Simulation summary

Q: What does HSEsol give for a sheet of monoclinic CaCdI$_{4}$ [C2/m, monoclinic] (2-layer stack)?
A: The conduction band minimum below the vacuum level is 3.85 eV.

Q: What does HSE06 hybrid DFT give for the trigonal Ti$_{2}$TaMo$_{3}$(11$\bar{2}$0) surface [P3m1, trigonal] (9.1-Å-thick slab)?
A: The theoretical band gap E$_{g}$ is 0.00 eV.